Calculated properties

With WC, we obtain for the (100) surface of SiSn (Ama2) (6.3 Å film, hydrogen-capped) an ionization potential of 4.68 eV.